{"formula": "ordered CuGaSe0.5S1.5", "sg": "C2", "xc": "r2SCAN meta-GGA", "hole effective mass (harmonic mean over directions) [m₀]": 0.394, "highest zone-center phonon frequency of the computed cell [cm^-1]": 349.9, "formation energy referenced to the I-42d phases of CuGaSe2 and CuGaS2 [meV per atom]": 5.058}
{"formula": "Zn4AsPN6", "sg": "Cm", "xc": "r2SCAN meta-GGA", "hole effective mass (harmonic mean over directions) [m₀]": 0.867, "highest zone-center phonon frequency of the computed cell [cm^-1]": 949.0, "formation energy referenced to the Cmc21 phases of Zn2PN3 and Zn2AsN3 [meV per atom]": 3.819}
{"formula": "BeBaSbH", "sg": "P3m1", "xc": "r2SCAN meta-GGA", "remark": "doubtful", "hole effective mass (harmonic mean over directions) [m₀]": 0.512}
{"formula": "Sn2GeSi5", "sg": "Cmm2", "xc": "r2SCAN meta-GGA", "hole effective mass (harmonic mean over directions) [m₀]": 0.159}
{"formula": "rock-salt NaBr", "xc": "DFT-LDA", "hole effective mass (harmonic mean over directions) [m₀]": 0.891}
{"formula": "ordered Rb0.5Na0.5CdP", "sg": "P4mm", "xc": "r2SCAN meta-GGA", "remark": "doubtful", "hole effective mass (harmonic mean over directions) [m₀]": 0.551}
{"formula": "GaBa2SbO6", "sg": "Fm-3m", "xc": "GGA-PBEsol", "remark": "doubtful", "hole effective mass (harmonic mean over directions) [m₀]": 0.972}
{"formula": "ordered GeS1.5Se0.5", "sg": "Cm", "xc": "optB88-vdW", "hole effective mass (harmonic mean over directions) [m₀]": 1.590}
{"formula": "CaLaNS", "sg": "R3m", "xc": "WC", "remark": "doubtful", "hole effective mass (harmonic mean over directions) [m₀]": 0.695}
{"formula": "ordered Ba2Sn0.5Si0.5Te4", "sg": "Pm", "xc": "GGA-PBEsol", "hole effective mass (harmonic mean over directions) [m₀]": 0.238}
{"formula": "Ba2SnO4", "sg": "Pbam", "xc": "r2SCAN meta-GGA", "hole effective mass (harmonic mean over directions) [m₀]": 1.813}
{"formula": "ScK2SbTeS3", "sg": "Pm", "xc": "GGA-PBEsol", "remark": "doubtful", "hole effective mass (harmonic mean over directions) [m₀]": 0.416}